crystal & case & method & remark & result \\
\hline
clean (110) surface of molybdenum & reaction InCp → In* + C5H5* (InCp = (cyclopentadienyl)indium) at a full inhibitor layer of butanethiol (bound by BuSH → C4H9S* + ½ H2; 5.9 per nm²), 1.54 nm² cell, gas at 10 Pa & transition-state theory on rev-vdW-DF2//r2SCAN+rVV10 & not checked against measurements; a higher saddle may lie on the way; from a constrained structure, not a true saddle; other bonds change too; the inhibitors move aside, over an unknown barrier; the product can fall back, so it assumes a further step that takes 1 s; the top may be a constrained point on the way into the layer; with estimated vibrations & log10 of the net rate per site in s⁻¹, ignoring competing reactions (150 °C) -31.9; log10 of the net rate per site in s⁻¹, ignoring competing reactions (250 °C) -28.4; log10 of the net rate per site in s⁻¹, ignoring competing reactions (350 °C) -26.0 \\
a-HfO$_2$ (6.7 OH/nm²) & reaction O-[C4H12NSi]* + Hf(OiPr)4 → O-Hf(OiPr)3* + [C4H12NSi]OiPr (Hf(OiPr)4 = tetraisopropoxohafnium) at a full inhibitor layer of bis(dimethylamino)dimethylsilane (bound by SiMe2(NMe2)2 + H* → SiC4H12N* + C2H7N; 1.7 per nm²), 1.19 nm² cell, gas at 10 Pa & transition-state theory on HSE06-D3(BJ)//r2SCAN+rVV10 & not checked against measurements; crowded by its periodic images; one patch of a glass that a learned potential made; with estimated vibrations & log10 of the net rate per site in s⁻¹, ignoring competing reactions (150 °C) -17.9; log10 of the net rate per site in s⁻¹, ignoring competing reactions (250 °C) -15.4; log10 of the net rate per site in s⁻¹, ignoring competing reactions (350 °C) -13.7 \\
clean (0001) surface of ruthenium & reaction C3H8N* + H2O → NMe3 + OH* at a full inhibitor layer of trimethylamine (bound by NMe3 → C3H8N* + ½ H2; 3.2 per nm²), 1.57 nm² cell & rev-vdW-DF2//r2SCAN+rVV10 & r2SCAN+rVV10 missed its lab check on layers' densities and losses & transition-state energy (relative to the separated reactants) 0.49 eV; reaction energy (from the separated reactants to the adsorbed products) -0.30 eV; reaction energy (from the separated reactants to the separated products) 0.45 eV; reaction energy (from the separated reactants to the separated products, with the surface annealed) 0.16 eV; desorption energy of the gaseous product 0.75 eV \\
amorphous SiO2 with 4.1 OH per nm² & reaction Ir(MeCp)(chd) → Ir(MeCp)* + chd (Ir(MeCp)(chd) = (1,3-cyclohexadiene)(methylcyclopentadienyl)iridium), 1.45 nm² cell & ωB97M-V//r2SCAN+rVV10 & not checked against measurements; one patch of a glass that a learned potential made; the slab has a lower form & reaction energy (from the separated reactants to the separated products) 3.25 eV; reaction energy (from the separated reactants to the separated products, with the surface annealed) 2.80 eV \\